Q: What does TM give for a (100) film of Pd4AgSn (about 8 Å thick (on the ordered crystal's own axes))?
A: The vacuum work function is 4.48 eV.

Task: estimate the SOGGA11 result for In substituting for Ge (5-fold site) in CaPdPtGe2 (Cmme) (1 in 12).
Answer: near-Fermi-level density of states (DOS, window half-width ≈ 0.4 eV) 0.461 states/eV per atom